Computed values

Sn2BiSbSe2S3 [Cm] was studied in PBE0 (remark: doubtful: it includes the strain energy of another functional's geometry), where its energy relative to the composition-weighted average of Sn2BiSbSe5 and Sn2BiSbS5 in their Cm forms equals -4.150 meV/atom.
A bismuth atom occupying a tin lattice site in YZnSn [P63/mmc] (sublattice concentration 1/12) was studied in HSE06 hybrid DFT, where its ΔE_sub equals 0.41 eV.
Within SevenNet-0 (machine-learned potential), TiNbZn6 [P4/mmm] is found to have an average volume per atom of 15.2 Å3/atom.
Ti2WTa2C5 [R3m] was studied in DFT (PBEsol), where its average DOS within approximately ±0.4 eV of the Fermi level equals 0.308 states/eV per atom.